gamma-manganese monosulfide in P63mc, No. 186, at 4.5 GPa / HSE06 (remark: not the ground state) / total magnetic moment per atom: 2.50 μB per atom
MgMnSe2 in P4/mmm, No. 123, at 2.5 GPa / LDA (remark: not the ground state) / total magnetic moment per atom: 1.05 μB per atom
SnU in R-3m, No. 166, +2.4% uniaxial strain along [0001] / PBEsol+SOC / total magnetic moment per atom: 0.92 μB per atom
Cu7Nb in Fm-3m, No. 225 / WC / total magnetic moment per atom: 0.15 μB per atom
MoO6TaV2 in R3, No. 146, +0.8% biaxial strain in the (0001) plane / GGA-PBEsol (remark: doubtful: the cells may differ in a second way, such as a distortion that only some of them made, so their differences needn't come from the stated change) / total magnetic moment per atom: 0.31 μB per atom
TiVCr2N4 in Pmm2, at 3 GPa / HSE06 (remark: doubtful) / total magnetic moment per atom: 0.38 μB per atom
FeMn2Ni8Pt in Cm, No. 8, +1.6% biaxial strain in the (100) plane / HSE06 / total magnetic moment per atom: 1.43 μB per atom
MnNa2Se4Si in P-4, No. 81 / optB88-vdW / total magnetic moment per atom: 0.00 μB per atom